[r2SCAN+rVV10] chlorinated rutile TiO2(110), with 2.6 terminal Cl and 2.6 bridging Cl per nm², surface Ti atom (bonded to 5 O, and to Br of the adsorbate; 2.4 Å below the adsorbate-free surface's top heavy atom) beside reacted HBr (split into Br (on Ti) and H (on O)), at a coverage of 0.87/nm² (remark: other products may be lower): shortest bond length Ti-O = 1.93 Å, longest bond length Ti-O = 2.08 Å, bond length Ti-Br (to the adsorbate) = 2.46 Å